With DD-r2SCAN, we obtain for Li on Zn's site next to N on O's site in InGaZnO4 in P2/m (with its cations ordered, on the O site with 2 Ga + 2 Zn neighbours at a mean 2.03 Å, net spin 1 μB at charge +1 and 0 μB at charge 0) (remark: one charge is never the lowest (negative U)) a mass-weighted atomic displacement between the relaxed +1 and 0 charge states of 3.33 amu^½ Å and a max. atomic displacement, +1/0 of 0.23 Å.
With DFT (PBEsol), we obtain for the band of the O-H stretch of hydrogen-bonded OH bonded to Si (the higher in wavenumber of 2 such; one mode per cell) at the reacting site before the step O-Ru(C5H5)(CO)2* + H2O → O-Ru(OH)(CO)2* + CpH (earlier: RuCpEt(CO)2 binds at O-H and loses Et as C2H6) on hydroxylated α-cristobalite SiO2(101) (single silanols, 4.9 OH/nm²) (1.6 nm² cell) (remark: such values missed their lab check in r2SCAN+rVV10) a harmonic vibrational frequency of 3390 cm-1.